Simulation summary

AM05 run on AlGaPd2Co2Re2 in P-4m2, no. 115 finished: density of states within about 0.2 eV of the Fermi level = 0.981 states/eV per atom, spin polarisation near the Fermi level = 9.32 %, largest spin moment on one atom = 0.886 μB
PBEsol run on Rh2CdSe4 in C2/m, no. 12 finished: density of states within about 0.2 eV of the Fermi level = 0.211 states/eV per atom
r²SCAN run on BiIn2Sb in P2_1/m, no. 11, +1.5% (100) biaxial strain (remark: doubtful: it relaxed to a cell whose proportions differ from the given one's by over 8%) finished: density of states within about 0.2 eV of the Fermi level = 0.302 states/eV per atom, energy relative to the unstrained cell = 1.808 meV/atom, mean in-plane stress, positive in tension = 0.520 GPa
mBEEF run on Ti2Ag in I4/mmm, -0.75% uniaxial strain along [001] finished: density of states within about 0.2 eV of the Fermi level = 0.499 states/eV per atom, mean Fermi velocity = 4.030 10⁵ m/s